| compound | symmetry | functional | result |
|---|---|---|---|
| Ti₂ZnAl₃ | Cmmm | r2SCAN | elongation of the Wulff shape 1.08; degree of flatness of the equilibrium particle shape 1.01; weighted surface energy of the Wulff shape 1.785 J m⁻²; E_form (5 nm NP) -0.209 eV per atom; equilibrium morphology sphericity 0.93 |
| TaRhSi | Pnma | a learned potential, on slabs that it relaxed and DFT didn't | average surface energy of the equilibrium crystal shape from slabs relaxed with a machine-learned potential rather than DFT 2.98 J m⁻²; fractional contribution of the dominant facet family to the Wulff surface area, using MLFF-relaxed rather than DFT-relaxed slabs 37 %; flatness of the equilibrium crystal shape from slabs relaxed with a machine-learning potential rather than DFT 1.03; elongation of the Wulff construction from slabs optimized with a machine learning interatomic potential but not with DFT 1.01; sphericity Ψ of the Wulff construction from slabs optimized with a machine-learned interatomic potential and not with DFT 0.96 |
| Hf₄BN₃ | I4/mmm | r2SCAN+rVV10 | mean atomic volume 12.0 A^3/atom |
| MgCd15O16 | Im-3m | HSE06 | net magnetic moment μ 0.00 Bohr magnetons per atom |